Simulation summary

YGaN2 [I-42d] | vdW-DF-C09 (remark: doubtful) | average electron effective mass: 0.58 m_0